First-principles data

* CrAlGe (P3212): DFT (r2SCAN) max. atomic-sphere spin moment ms 2.75 μB
* Nb4FeGe (P4/mcc): DFT (r2SCAN) max. atomic-sphere spin moment ms 1.72 μB
* TiCrSb (Pnma): DFT (r2SCAN) max. atomic-sphere spin moment ms 3.19 μB, altermagnetic stabilisation energy, min E_other − min EAM -239 meV per magnetic atom
* PbCdCoO₄ (Imma): r2SCAN+U max. atomic-sphere spin moment ms 2.64 μB, altermagnetic stabilisation energy, min E_other − min EAM -3.9 meV per magnetic atom
* MgNbFeIr (F4̄3m): DFT (r2SCAN) max. atomic-sphere spin moment ms 2.53 μB
* RbFeBr₃ (C2/c): r2SCAN+U+rVV10 max. atomic-sphere spin moment ms 3.61 μB, altermagnetic stabilisation energy, min E_other − min EAM -1.0 meV per magnetic atom; vs experiment: RbFeBr3 (P63cm): ordered moment 1.6 μB (powder, for Fe, 4.5 K, triangular model, equal moments on all Fe, neutron diffraction)
* Gd₂Ti₄O₁₁ (C2/c): DFT (r2SCAN) max. atomic-sphere spin moment ms 6.86 μB, altermagnetic stabilisation energy, min E_other − min EAM -0.2 meV per magnetic atom
* C₅H₁₁MnNO₆ (Cc): r2SCAN+U+rVV10 max. atomic-sphere spin moment ms 4.27 μB, avg. spin splitting (VBM − 1 eV to VBM) 0.004 eV, average spin splitting in the lowest 1 eV of unoccupied states 0.018 eV, altermagnetic stabilisation energy, min E_other − min EAM 1.1 meV per magnetic atom
* Ni3MnSe6 (R3): DFT (r2SCAN) max. atomic-sphere spin moment ms 3.47 μB
* TiNiAs (P6̄2m): DFT (r2SCAN) max. atomic-sphere spin moment ms 0.59 μB
* Tl₂MnCrS₄ (Fddd): r2SCAN+rVV10 max. atomic-sphere spin moment ms 3.92 μB
* Ta2Co5ZnB2 (P4/mbm): DFT (r2SCAN) max. atomic-sphere spin moment ms 0.92 μB, altermagnetic stabilisation energy, min E_other − min EAM -26 meV per magnetic atom
* Ca₂Ir₃O₈ (C2/m): DFT (r2SCAN) max. atomic-sphere spin moment ms 0.41 μB
* Fe₃Mo₅N₈ (C2/m): DFT (r2SCAN) max. atomic-sphere spin moment ms 3.23 μB
* Mn₁₃Si₃ (P4mm): DFT (r2SCAN) max. atomic-sphere spin moment ms 3.63 μB
* CrPd₆Te (P4/mmm): DFT (r2SCAN) max. atomic-sphere spin moment ms 3.42 μB
* Sc₆In₅Sn (Immm): DFT (r2SCAN) max. atomic-sphere spin moment ms 0.45 μB
* YMnAlS₄ (Imma): DFT (r2SCAN) max. atomic-sphere spin moment ms 4.38 μB, altermagnetic stabilisation energy, min E_other − min EAM -8.7 meV per magnetic atom
* CaCo₃Ga₂ (P6/mmm): DFT (r2SCAN) max. atomic-sphere spin moment ms 1.69 μB
* TlCaMnCl6 (P-3): r2SCAN+U+rVV10 max. atomic-sphere spin moment ms 4.37 μB
* GdHICl (P63mc): r2SCAN+rVV10 max. atomic-sphere spin moment ms 6.87 μB, altermagnetic stabilisation energy, min E_other − min EAM -3.0 meV per magnetic atom
* ordered RbHg₁.₅Zn₀.₅F₆ (R3̄m): DFT (r2SCAN) max. atomic-sphere spin moment ms 0.16 μB
* MnNiAs2 (Pmn21): DFT (r2SCAN) max. atomic-sphere spin moment ms 3.39 μB, altermagnetic stabilisation energy, min E_other − min EAM -53 meV per magnetic atom
* La₂MnNi₃As₄ (P4̄m2): DFT (r2SCAN) max. atomic-sphere spin moment ms 3.71 μB